When monoclinic TlOH·H$_{2}$O (Pc) is calculated with rev-vdW-DF2, the ferroelectric double-well depth is 14.9 meV/atom and the energy barrier for polarization reversal is 14.9 meV/atom.
When hexagonal MoBe$_{3}$B$_{2}$ (P6/mmm) is calculated with DFT (r2SCAN), the magnetic moment is 0.00 μB per atom.